Calculated properties

| crystal | functional | remark | binding energy of the free neutral atom to the sheet (positive if bound) [eV] |
|---|---|---|---|
| free-standing InSe monolayer with an Sn adatom | HSE06 | not checked against measurements | 0.95 |
| isolated Au adatom on a freestanding 2H-phase WSe2 monolayer biaxially stretched by 2% | HSE06 | not checked against measurements | 0.42 |
| intralayer interstitial Ru in free-standing monolayer MoS2 (2H phase) | rev-vdW-DF2 | the same atoms are lower as another defect; not checked against measurements | 2.16 |
| adatom of N on free-standing monolayer ZrNCl (β) | rev-vdW-DF2 | the same atoms are lower as another defect; not checked against measurements | 0.33 |
| Mg_ad on free-standing ML 2H-MoTe2 | HSE06 | not checked against measurements | 0.14 |